Computed values

1. BaPdS2 [Cmcm], (110) surface, 11.3 Å film: mTASK electron affinity 2.08 eV
2. C15 NbCr2 [Fd-3m], Sb substituting for Cr, 1 in 16: PBEsol density of states within about 0.4 eV of the Fermi level 1.019 states/eV per atom
3. rhombohedral Ga2Ta5C3 [R-3m], Si on the Ga site (Si_Ga), 1-in-8 replacement: PBEsol density of states within about 0.4 eV of the Fermi level 0.288 states/eV per atom
4. tetragonal GaRu5Zr4 [P4/mmm], neutral Ru monovacancy (V_Ru) (site 3 of 3), cell size N_atoms = 40: PBEsol density of states within about 0.4 eV of the Fermi level 0.333 states/eV per atom
5. monoclinic Ga2FeY8(100) slab [C2/m], 8.5-Å-thick slab: WC (remark: doubtful: it includes the strain energy of another functional's geometry) surface energy 1.26 J/m2
6. rhombohedral MnPbZn2O6 [R3]: PBEsol+U (remark: doubtful) hole mass (harmonic mean over directions) 3.150 m_e
7. Mg2BaGe2, (100) slab, roughly 9 Å in thickness, outermost Mg sites occupied by Zn: HSE06 (remark: doubtful) work function 3.34 eV
8. orthorhombic CuRhCa3(001) slab [Pmmn], 19.4-Å-thick slab: HSE06 calculated band gap 0.00 eV